{"formula": "gas-phase reaction W((CH3)3CN)2(N(CH3)2)2 → W((CH3)3CN)2(N(CH3)2) + N(CH3)2", "xc": "optB88-vdW//PBE0-D3(BJ)", "remark": "not checked against measurements", "enthalpy of reaction at 298 K [kJ mol⁻¹]": 351.8}
{"formula": "clean W(110)", "case": "reaction [C2H3O2]* + Ta(NMe2)5 → NMe2* + [C2H3O2]Ta(NMe2)4* (Ta(NMe2)5 = pentakis(dimethylamido)tantalum) at a full inhibitor layer of acetic acid (bound by AcOH → C2H3O2* + ½ H2; 7.4 per nm²), less one molecule per cell,, A = 1.48 nm², P = 10 Pa", "xc": "transition-state theory on rev-vdW-DF2//r²SCAN+rVV10", "remark": "not checked against measurements; from a constrained structure, not a true saddle; the final products' energy is unknown; with estimated vibrations", "log10(net TOF / s⁻¹) at 150 °C, without competing reactions": -99.0, "log10(net TOF / s⁻¹) at 250 °C, without competing reactions": -81.3, "log10(net TOF / s⁻¹) at 350 °C, without competing reactions": -69.2}
{"formula": "gas-phase dissociative electron attachment e⁻ + PH2(SiMe3) → PH(SiMe3)⁻ + H", "xc": "B2GP-PLYP-D3(BJ)//ωB97X-D3(BJ)", "remark": "not checked against measurements", "minimum energy thermochemically required for the reaction at 0 K [eV]": 1.79}
{"formula": "amorphous SiO2 surface with an OH density of 4.1 nm⁻²", "case": "reaction O-H* + Si(nPr)Cl3 → O-Si(nPr)Cl2* + HCl (Si(nPr)Cl3 = trichloro(propyl)silane), A = 1.45 nm², P = 10 Pa", "xc": "transition-state theory on rev-vdW-DF2//r²SCAN+rVV10", "remark": "this method missed its lab check on sticking probabilities; one patch of a glass that a learned potential made; the slab has a lower form", "activation energy of the reaction from the adsorbed state, from the local Arrhenius slope at 250 °C [eV]": 1.29, "common logarithm of the forward reaction rate coefficient (per second, from the adsorbed state) at 250 °C": -1.0, "base-10 logarithm of the reverse rate coefficient in s⁻¹ at 250 °C": -2.8, "log10 of the reactive sticking coefficient at 250 °C": -12.2}
{"formula": "the gas-phase dissociative ionization e⁻ + SiHF2Cl → SiF2Cl + H⁺ + 2 e⁻", "xc": "r²SCAN-D4//ωB97X-D3(BJ)", "remark": "not checked against measurements", "minimum energy thermochemically required for the reaction at 0 K [eV]": 17.52}
{"formula": "gas-phase reaction InH2(OiPr) → InH3 + Me2CO", "xc": "transition-state theory on PBE0-D3(BJ)", "remark": "not checked against measurements", "decadic logarithm of k∞ in s⁻¹ at a temperature of 200 °C": 2.4, "decadic logarithm of k∞ in s⁻¹ at a temperature of 300 °C": 4.3, "decadic logarithm of k∞ in s⁻¹ at a temperature of 400 °C": 5.6}
{"formula": "β-gallium(III) oxide", "case": "H in an interstitial position next to an O self-interstitial, charge-state-specific ground-state geometry", "xc": "DFT-HSE06", "remark": "not checked against measurements", "lowest eigenvalue of the elastic dipole tensor in charge state +1, with the Fermi level at the VBM (positive for lattice expansion) [eV]": 7.7, "middle eigenvalue of the elastic dipole tensor, charge state +1, E_F at the valence band maximum (positive for lattice expansion) [eV]": 11.0, "highest principal component of the elastic dipole tensor, P_max (charge state +1, Fermi level at the valence band maximum, positive for expansion of the host) [eV]": 19.1}
{"formula": "tetragonal (P42/nmc) HfO2 with La on 6.25% of the cation sites, Si on 3.12% of the cation sites and compensating vacancies on 1.56% of the O sites", "case": "stress-free, one quasi-random Hf29La2SiO63 cell", "xc": "DFT-PBEsol", "remark": "not checked against measurements; the tetragonal cell is distorted, and is tetragonal only on average", "smallest pseudocubic lattice constant [Å]": 5.080, "intermediate pseudocubic lattice parameter [Å]": 5.106, "length of the longest pseudocubic cell edge [Å]": 5.168}
{"formula": "a-InGaZnO (In:Ga:Zn = 4:1:1)", "case": "O atom (bonded to 2 In, 1 Ga and 1 Zn; 2.36 Å from the defect) at interstitial H (charge -1; as H on metal; nearest metals In at 1.8 Å, In at 2.1 Å, Zn at 2.2 Å, Zn at 2.8 Å and Ga at 3.0 Å)", "xc": "DFT-r2SCAN", "remark": "not checked against measurements; a learned potential made the glass; the structure isn't a minimum in HSE06; usually not the lowest form at this charge; without the cell's charged background, about 0.2 eV higher per unit of positive charge; with the core hole its sign may differ", "initial-state oxygen 1s core-electron binding energy minus its mean value in the film without defects [eV]": 0.14, "initial-state contribution to the O 1s binding energy shift, referenced to the same atom with no defect present [eV]": -0.03}
{"formula": "neutral Cd atom interacting with a neutral Ta atom in vacuum", "case": "most stable electronic state found", "xc": "scalar-relativistic r²SCAN", "energy difference ΔE between the second-lowest and lowest electronic configurations found at a separation of 0.4 Å [eV]": 0.17, "energy difference ΔE between the second-lowest and lowest electronic configurations found at a separation of 0.45 Å [eV]": 0.64, "energy difference ΔE between the second-lowest and lowest electronic configurations found at a separation of 0.5 Å [eV]": 0.59, "energy difference ΔE between the second-lowest and lowest electronic configurations found at a separation of 0.6 Å [eV]": 0.30, "energy difference ΔE between the second-lowest and lowest electronic configurations found at a separation of 0.7 Å [eV]": 0.53, "energy difference ΔE between the second-lowest and lowest electronic configurations found at a separation of 0.8 Å [eV]": 0.22}
{"formula": "wurtzite ZnO", "sg": "P63mc", "case": "F on O's site next to a vacancy of O, charge +1", "xc": "DFT-r2SCAN", "remark": "such values missed their lab check, which had only other elements", "initial-state Zn 2p core-level binding energy shift relative to the pristine crystal for an atom 1.2 Å from the defect center [eV]": 1.96, "initial-state Zn 2p core-level binding energy shift relative to the pristine crystal for an atom 2.3 Å from the defect center [eV]": 0.91, "initial-state Zn 2p BE shift vs. the perfect crystal (avg. of 2 atoms, 2.4 Å from defect center) [eV]": 1.40, "initial-state ΔE_B(Zn 2p) w.r.t. perfect crystal (avg. of 2 atoms at r = 3.3 Å from defect center, lower-valued of 2 site types at this r) [eV]": 0.85, "initial-state Zn 2p core-level shift (CLS, binding-energy scale) from pristine bulk for one atom in the shell 3.3 Å from the defect center, higher in value of the shell's 2 site classes [eV]": 1.39}
{"formula": "β-phase Si3N4 (0001) surface with areal densities of 6.0 NH2/nm² and 6.0 NH/nm²", "case": "band of the skeletal bend at N bonded to two C and Si (mixed with the skeletal bend at Si bonded to C and three N; one mode per cell) at the reacting site after the step N-H* + SiMe2(NMe2)2 → N-SiMe(NMe2)2* + CH4, supercell cross-section 1.5 nm²", "xc": "r²SCAN+rVV10", "remark": "such values missed their lab check in r2SCAN+rVV10; the product may have lower forms", "ν̃_harm [1/cm]": 348, "vibrational wavenumber in the harmonic approximation with hydrogen exchanged for deuterium [1/cm]": 305}
{"formula": "gas-phase reaction SiH3(dmae) → SiH3 + dmae", "case": "dmae: 2-dimethylaminoethoxo", "xc": "CCSD(T)//PBE0-D3(BJ)", "remark": "not checked against measurements", "enthalpy of bond dissociation at 298 K [kJ mol⁻¹]": 469.9}
{"formula": "neutral Mo atom interacting with a neutral Re atom in vacuum", "case": "energies in the center-of-mass system, collision at zero impact parameter, lowest state found", "xc": "scalar-relativistic MP2", "remark": "not checked against measurements", "minimum approach distance at an energy of 300 eV [Å]": 0.939, "minimum approach distance at an energy of 1000 eV [Å]": 0.713, "minimum approach distance at an energy of 3000 eV [Å]": 0.525}
{"formula": "bixbyite indium(III) oxide", "case": "N-on-O substitution next to F in an interstitial position, charge -1, spin 1/2, about C1 symmetry, nucleus: In with 1 N at 2.13 Å and 5 O at 2.18 to 2.23 Å, 2.13 Å from the atom with the most spin", "xc": "DFT-HSE06", "remark": "a lower, rearranged state exists", "NQCC of ¹¹⁵In [MHz]": -206, "asymmetry parameter η": 0.62, "net unpaired spin inside the atomic Voronoi polyhedron [electrons]": -0.007, "s-orbital spin population in the atom's PAW sphere [electrons]": -0.008, "net p-electron spin within the atom's projector augmented-wave sphere [electrons]": -0.006, "d-projected spin magnetization within the atom's PAW sphere [electrons]": 0.002}
{"formula": "gaseous RuO2(OH)⁺", "case": "singlet, cation of: hydroxodioxoruthenium", "xc": "ωB97X-D3(BJ)", "ZPE [eV]": 0.524, "lowest normal-mode frequency (harmonic) [1/cm]": 172, "highest ν_harm [1/cm]": 3726}
{"formula": "wet-chemical Si-Si bond oxidation by aqueous peracetic acid in a Si(OH)3-SiH3 cluster representing silicon", "case": "multistep oxidation in 1 M etchant with 3 extra explicit solvent waters", "xc": "r²SCAN-D4/SMD//B3LYP-D4", "remark": "this method missed its lab check", "Gibbs energy change ΔG for forming the prereaction complex from the separated reactants at 25 °C [kJ mol⁻¹]": 9.7, "Gibbs free energy of the first transition state (Si-O bond formation) relative to the separated reactants at 25 °C [kJ mol⁻¹]": 75.1, "G_rel of the intermediate (adduct, 25 °C, separated reactants as reference) [kJ mol⁻¹]": 43.3, "Gibbs free energy of TS2 (Si–O bond formation, Si–Si and O–O bond cleavage) relative to the separated reactants at 25 °C [kJ mol⁻¹]": 36.1, "relative Gibbs energy of the post-reaction complex (25 °C, separated reactants as zero) [kJ mol⁻¹]": -529.9}
{"formula": "a-InGaZnO (In:Ga:Zn = 5:1:6)", "case": "Zn atom (bonded to 4 O; 3.13 Å from the defect) at an O vacancy (charge +2; the missing O was bonded to 3 In and 1 Zn; nearest metals In at 2.4 Å, In at 2.5 Å, Zn at 2.7 Å, In at 2.9 Å and Zn at 3.1 Å)", "xc": "DFT-r2SCAN", "remark": "such values missed their lab check; a learned potential made the glass", "⁶⁷Zn NQCC (C_Q) [MHz]": 16.0, "electric field gradient asymmetry parameter": 0.29}
{"formula": "otherwise H-terminated Si(110)", "case": "band of the Si-H stretch of SiH bonded to three Si (2 modes per cell) at the reacting site before the step AsH3(g) → AsH2* + H* (at two bonded surface atoms (bare Si and bare Si)), supercell cross-section 1.3 nm²", "xc": "rev-vdW-DF2", "mean bond length ⟨r⟩ of the stretching bonds [Å]": 1.509}
{"formula": "ordered Ga0.125Al0.875N", "sg": "Cm", "case": "Si-on-Ga substitution, ordered structure, atoms exchanged with the bulk elements", "xc": "r²SCAN with HSE06 band edges", "remark": "not checked against measurements", "defect formation energy E^f for a mid-gap Fermi level [eV]": -1.40, "most stable charge state with the Fermi level at midgap [e]": 1}
{"formula": "Rh on Ta's site in amorphous Ta2N", "case": "mean over sites", "xc": "RPBE on r²SCAN geometries", "remark": "not checked against measurements; a learned potential made the glass", "substitution energy with bulk Rh and bulk Ta as reference states [eV]": 0.77}
{"formula": "gas-phase reaction Ga(mmp)3 → Ga(mmp)2 + mmp", "case": "mmp: 1-methoxy-2-methyl-2-propoxo", "xc": "a collision-limit estimate on ωB97M-V//PBE0-D3(BJ)", "remark": "not checked against measurements", "upper-bound log10 k(p→∞) at 200 °C, with k in s⁻¹": -23.3, "upper-bound log10 k(p→∞) at 300 °C, with k in s⁻¹": -15.5, "upper-bound log10 k(p→∞) at 400 °C, with k in s⁻¹": -9.9}
{"formula": "polar orthorhombic (Pca21) HfO2 with Mg on 3.12% of the cation sites and compensating vacancies on 1.56% of the O sites", "case": "(001) film at -3% biaxial strain, one quasi-random Hf31MgO63 cell", "xc": "r²SCAN+rVV10", "effective coordination number of magnesium": 5.6, "mean bond length around Mg [Å]": 2.076, "effective coordination number of hafnium": 6.7, "mean bond length around Hf [Å]": 2.104, "effective coordination number of oxygen": 3.4, "mean bond length around O [Å]": 2.101}
{"formula": "second intermediate along the pathway by which H3PO4 breaks the Si–O bond of Si(OSiH3)(OH)F-OSiH3 (a cluster representing SiO2) in water", "case": "3 further explicit waters, etchant at 1 mol/L, associative path; at this point: adduct", "xc": "ωB97M-V/SMD//B3LYP-D4", "Si-O WBO (bond to leaving group)": 0.37, "intrinsic atomic orbital (IAO) charge on the Si center [e]": 1.93, "net atomic charge of the leaving O from IAO population analysis [e]": -0.85}